Calculated properties

At the HISS level, an oxygen self-interstitial in hexagonal lanthanum sesquioxide (net spin 1 μB at charge -1 and 0 μB at charge -2) (remark: one charge is never the lowest (negative U); such values missed their lab check) shows an emission width at 0 K (electron capture at charge -1) of 0.52 eV.
At the r2SCAN level, In on Si's site next to Sn on Si's site in diamond cubic Si (space group Fd-3m) (net spin 1 μB at charge 0 and 0 μB at charge -1) (remark: the pair isn't bound at some charges; such values missed their lab check) shows an emission width at 0 K (electron capture at charge 0) of 0.13 eV and an emission width at 0 K (hole capture at charge -1) of 0.07 eV.
At the HSE06 level, a fluorine interstitial paired with a lithium atom occupying a gallium lattice site in hexagonal gallium mononitride (net spin 1 μB at charge 0 and 0 μB at charge -1) (remark: the same atoms are lower as another defect; such values missed their lab check) shows an emission width at 0 K (electron capture at charge 0) of 0.44 eV.
At the HISS level, a vanadium atom occupying an yttrium lattice site in cubic yttrium sesquioxide (space group Ia-3, no. 206) (on the Y site with 6 O neighbours at a mean 2.28 Å, net spin 1 μB at charge +1 and 2 μB at charge 0) (remark: such values missed their lab check) shows an emission width at 0 K (electron capture at charge +1) of 0.69 eV.